Simulation summary

[r²SCAN-D4//ωB97X-D3(BJ)] Br⁻ production by DEA to gas-phase LaBr3 with LaBr2 as the neutral fragment (remark: not checked against measurements): thermodynamic energy threshold E_thr at 0 K = 1.34 eV
[PBE0-D3(BJ)//ωB97X-D3(BJ)] gas-phase DEA channel ZrCl3(OAc) + e⁻ → ZrCl3⁻ + OAc (remark: not checked against measurements; a ground state's spin is unsure): thermodynamic energy threshold E_thr at 0 K = 3.82 eV
[B2GP-PLYP-D3(BJ)//ωB97X-D3(BJ)] gas-phase dissociative electron attachment e⁻ + TMCTS → C4H15O4Si4⁻ (SMILES C[Si]1O[SiH](C)O[SiH](C)O[SiH](C)O1) + H, parent molecule: 2,4,6,8-tetramethylcyclotetrasiloxane (remark: not checked against measurements): thermodynamic energy threshold E_thr at 0 K = 2.55 eV
[ωB97M-V//ωB97X-D3(BJ)] the gas-phase dissociative ionization e⁻ + AlMe2(NHMe) → AlMe(NHMe) + CH3⁺ + 2 e⁻ (remark: not checked against measurements): thermodynamic energy threshold E_thr at 0 K = 13.42 eV
[ωB97M-V//ωB97X-D3(BJ)] ion-pair production in the gas phase (e + Fe(CO)2(NO) → CO⁺ + Fe(CO)(NO)⁻ + e) (remark: not checked against measurements; spin-contaminated): thermodynamic energy threshold E_thr at 0 K = 14.08 eV
[B2GP-PLYP-D3(BJ)//ωB97X-D3(BJ)] the gas-phase dissociative electron attachment e⁻ + GaBr3(SMe2) → GaBr2(SMe2)⁻ + Br (remark: not checked against measurements): thermodynamic energy threshold E_thr at 0 K = 1.24 eV
[CCSD(T)//ωB97X-D3(BJ)] the gas-phase dissociative electron attachment e⁻ + BH2(SiH3) → BH(SiH3) + H⁻ (remark: not checked against measurements): thermodynamic energy threshold E_thr at 0 K = 3.57 eV
[B2GP-PLYP-D3(BJ)//ωB97X-D3(BJ)] gas-phase dissociative ionization e⁻ + PMe2(SMe) → PMe(SMe) + CH3⁺ + 2 e⁻ (remark: not checked against measurements): thermodynamic energy threshold E_thr at 0 K = 12.57 eV
[CCSD(T)//ωB97X-D3(BJ)] the gas-phase ion-pair formation e⁻ + InCl2(AsH3) → InCl2⁻ + AsH3⁺ + e⁻ (remark: not checked against measurements): thermodynamic energy threshold E_thr at 0 K = 6.67 eV
[r²SCAN-D4//ωB97X-D3(BJ)] gas-phase dissociative ionization e⁻ + GaMeBr2 → GaMeBr⁺ + Br + 2 e⁻ (remark: not checked against measurements): thermodynamic energy threshold E_thr at 0 K = 10.74 eV
[B2GP-PLYP-D3(BJ)//ωB97X-D3(BJ)] process CF3COF(g) + e⁻ → CF3CO(g) + F⁺(g) + 2e⁻, parent molecule: trifluoroacetyl fluoride (remark: this method's mean absolute error is over its lab check's limit): thermodynamic energy threshold E_thr at 0 K = 22.35 eV
[B2GP-PLYP-D3(BJ)//ωB97X-D3(BJ)] the gas-phase dissociative ionization e⁻ + ZrCp(OH)3 → ZrCp(OH)2 + OH⁺ + 2 e⁻ (remark: not checked against measurements): thermodynamic energy threshold E_thr at 0 K = 17.99 eV
[CCSD(T)//ωB97X-D3(BJ)] electron-impact fragmentation of WClBr2 gas into the cation WClBr⁺ and the atomic anion Br⁻ (remark: not checked against measurements): thermodynamic energy threshold E_thr at 0 K = 8.39 eV
[PBE0-D3(BJ)//ωB97X-D3(BJ)] the gas-phase dissociative ionization e⁻ + SnCl3(NMe2) → SnCl3⁺ + NMe2 + 2 e⁻ (remark: not checked against measurements): thermodynamic energy threshold E_thr at 0 K = 11.02 eV
[ωB97M-V//ωB97X-D3(BJ)] the gas-phase dissociative ionization e⁻ + W(NtBu)(NMe2) → W(NMe2)⁺ + NtBu + 2 e⁻ (remark: not checked against measurements; a ground state's spin is unsure): thermodynamic energy threshold E_thr at 0 K = 11.67 eV
[r²SCAN-D4//ωB97X-D3(BJ)] Cl⁻ production by DEA to gas-phase C2F3Cl with C2F3 as the neutral fragment, parent molecule: chlorotrifluoroethylene (remark: not checked against measurements): thermodynamic energy threshold E_thr at 0 K = 0.48 eV